Calculated properties

1. AlN (Fm-3m), -3% biaxial strain in the (001) plane: PET-MAD-S 1.6+D3(BJ) (machine-learned potential) energy relative to the unstrained cell 23.81 meV/atom, mean in-plane stress, positive in tension -16.90 GPa